Computed values

We ran r2SCAN on r2SCAN+rVV10 geometries on a surface Si atom (bonded to 3 C, and to Cl of the adsorbate; 0.1 Å below the adsorbate-free surface's top heavy atom) beside reacted SiMe3Cl (split into C2H6ClSi (on C and Si) and CH3 (on Si)) on non-passivated (11-20) surface of 4H-SiC (coverage 0.93 per nm²) (remark: other products may be lower) and found that its net Bader charge of the silicon atom in the ground state is 2.75 e and its Bader charge on core-ionised Si, counting the hole's positive charge is 1.94 e.
We ran r2SCAN on r2SCAN+rVV10 geometries on a surface Si atom (bonded to H and 2 Si, and to O of the adsorbate; 0.2 Å above the adsorbate-free surface's top heavy atom; one of 2 alike) beside reacted N2O (split into N2 (with no bond to the surface) and O (on Si)) on Si(110):H with a single H on every topmost Si atom (coverage 0.80 per nm²) (remark: other products may be lower) and found that its net Bader charge of the silicon atom in the ground state is 1.47 e and its Bader charge on core-ionised Si, counting the hole's positive charge is 0.46 e.